Calculated properties

Experimentally, CuI (marshite, F-43m) has a density of 5.6 g/cm³ (given as specific gravity). Experimentally, CuI (γ, zincblende, F-43m) has a band gap of 3.12 eV (direct). Within HSE06+D3, CuI in P3m1 is found to have a calculated direct band gap of 2.97 eV, a theoretical density of 6.24 g/cm3 and an E_compound − E_competing phases of 5 meV atom⁻¹.